Q: What does GW (G0W0@r2SCAN) give for SnCaS2 (I4_1/amd, #141) (start: r²SCAN)?
A: The calculated band gap is 1.14 eV.

Task: estimate the HSE06 hybrid DFT result for WBi2O6 (Fmm2, #42).
Answer: calculated band gap 3.77 eV